Formula, Space group, System, Method, Remark, Result
MgCdSeS, "Pmm2, no. 25", -2.25% biaxial strain parallel to (001), rVV10, -, E_strained − E_unstrained 8.802 meV atom⁻¹; mean in-plane stress σ_∥ (positive = tensile) -3.040 GPa
GaBP₂, "P3m1, no. 156", -3% biaxial strain parallel to (0001), PBEsol, -, E_strained − E_unstrained 23.11 meV atom⁻¹; mean in-plane stress σ_∥ (positive = tensile) -8.357 GPa
Si₅C₃, "I4̄2m, no. 121", [001] axis strained uniaxially by -1.5%, MS-PBEl, -, "E_strained − E_unstrained 2.098 meV atom⁻¹; σ (uniaxial, tension positive) -3.478 GPa"
AsTe2, C2/m, +1.5% shear strain between [001] and [010], r2SCAN, -, E_strained − E_unstrained 0.267 meV atom⁻¹; shearing stress 0.170 GPa
Nb₂FePtSn₂, "I4̄2d, no. 122", +3% biaxial strain parallel to (100), PET-OMat-S (machine-learned potential), -, E_strained − E_unstrained 27.84 meV atom⁻¹; mean in-plane stress σ_∥ (positive = tensile) 7.583 GPa
FrKF₂, "R3̄m, no. 166", -3.6% biaxial strain parallel to (0001), r2SCAN, -, E_strained − E_unstrained 9.307 meV atom⁻¹; mean in-plane stress σ_∥ (positive = tensile) -1.823 GPa
HfTiN₂O, "I4mm, no. 107", +0.8% biaxial strain parallel to (110), r2SCAN, -, E_strained − E_unstrained 2.379 meV atom⁻¹; mean in-plane stress σ_∥ (positive = tensile) 3.016 GPa
InGa₆P₅As₂, "R3m, no. 160", [112̄0] axis strained uniaxially by -0.75%, PBEsol, -, "E_strained − E_unstrained 0.457 meV atom⁻¹; σ (uniaxial, tension positive) -0.911 GPa"
MoAs₂, "C2/m, no. 12", +1.6% biaxial strain parallel to (001), PET-MAD-S 1.6 (machine-learned potential), -, E_strained − E_unstrained 6.718 meV atom⁻¹; mean in-plane stress σ_∥ (positive = tensile) 3.747 GPa
In₃AlAs₄, "P3m1, no. 156", +1.5% biaxial strain parallel to (0001), r2SCAN, -, E_strained − E_unstrained 4.932 meV atom⁻¹; mean in-plane stress σ_∥ (positive = tensile) 1.903 GPa
NaYO₂, "P6₃/mmc, no. 194", [112̄0] axis strained uniaxially by +2%, PET-OMat-S (machine-learned potential), -, "E_strained − E_unstrained 3.231 meV atom⁻¹; σ (uniaxial, tension positive) 3.587 GPa"
AlSiCN, "P3m1, no. 156", +1.2% biaxial strain parallel to (0001), r2SCAN, -, E_strained − E_unstrained 5.082 meV atom⁻¹; mean in-plane stress σ_∥ (positive = tensile) 6.392 GPa
Sn₃GeS₂Se₆, "P3m1, no. 156", +1.6% biaxial strain parallel to (0001), r2SCAN+D3(BJ), -, E_strained − E_unstrained 5.385 meV atom⁻¹; mean in-plane stress σ_∥ (positive = tensile) 2.135 GPa
C40 CrSi₂, -, [112̄0] axis strained uniaxially by +3%, PBEsol, -, "E_strained − E_unstrained 12.06 meV atom⁻¹; σ (uniaxial, tension positive) 10.76 GPa"
chalcopyrite ZnGeP₂, -, -0.5% biaxial strain parallel to (001), PBEsol, -, E_strained − E_unstrained 0.417 meV atom⁻¹; mean in-plane stress σ_∥ (positive = tensile) -0.683 GPa
CdHfO₃, "R3̄, no. 148", +1.6% biaxial strain parallel to (101̄0), PBEsol, -, E_strained − E_unstrained 4.079 meV atom⁻¹; mean in-plane stress σ_∥ (positive = tensile) 3.079 GPa
BAlAs2, Pmm2, -3% biaxial strain in the (001) plane, PBEsol, -, E_strained − E_unstrained 18.38 meV atom⁻¹; mean in-plane stress σ_∥ (positive = tensile) -5.762 GPa
Si5C3Ge2, I-4m2, +1.6% biaxial strain in the (001) plane, PET-OMAD-S (machine-learned potential), -, E_strained − E_unstrained 2.829 meV atom⁻¹; mean in-plane stress σ_∥ (positive = tensile) 2.166 GPa
tetradymite-type Sb₂SeTe₂, -, shear strain of +6.75% between the [11̄00] and [0001] directions, LDA, -, E_strained − E_unstrained 8.832 meV atom⁻¹; shearing stress 1.080 GPa
Mg2Zn3S5, R3m, +3.38% shear strain between [1-100] and [11-20], PBEsol+D3, -, E_strained − E_unstrained 1.873 meV atom⁻¹; shearing stress 0.856 GPa
NaAuBaTeSe, "P2, no. 3", [010] axis strained uniaxially by -0.8%, MACE-MPA-0 (machine-learned potential), -, "E_strained − E_unstrained 0.128 meV atom⁻¹; σ (uniaxial, tension positive) -0.153 GPa"
CuMoO4-III, P-1, -3% biaxial strain in the (010) plane, PET-OMat-S (machine-learned potential), not the ground state, E_strained − E_unstrained 11.35 meV atom⁻¹; mean in-plane stress σ_∥ (positive = tensile) -5.428 GPa
SnMo₂S₅Se, "Cm, no. 8", -3% biaxial strain parallel to (001), r2SCAN+rVV10, doubtful, E_strained − E_unstrained 13.00 meV atom⁻¹
beta-Ga₂O₃, -, [100] axis strained uniaxially by -1.6%, GFN1-xTB (tight binding), -, "E_strained − E_unstrained 0.867 meV atom⁻¹; σ (uniaxial, tension positive) -1.601 GPa"